compound; symmetry; case; theory; remark; result
orthorhombic tantalum molybdenum rhenium selenide TaMo2ReSe8; Pmm2; -; LDA+SOC; -; "DOS near EF (about ±0.4 eV) 0.440 states/eV per atom; largest local magnetic moment (spin contribution) 0.008 Bohr magnetons"
B2 TiRu; -; -; TPSS; -; DOS near EF (about ±0.4 eV) 0.287 states/eV per atom
rhombohedral scandium indium chromium sulfide ScIn2CrS6; R3; neutral interstitial Li (Li_i), 40-atom host supercell, chemical potentials taken from the elemental phases; BLYP; doubtful: it includes the strain energy of another functional's geometry; formation energy E_f -0.98 eV
tetragonal intermetallic Li4Cd4TiAg; P4/m; -; DFT (LDA); -; computed band-gap energy 0.00 eV